Q: What does LDA give for CoScTe [F-43m] (compare: mixture)?
A: The calculated band gap in LDA is 0.96 eV.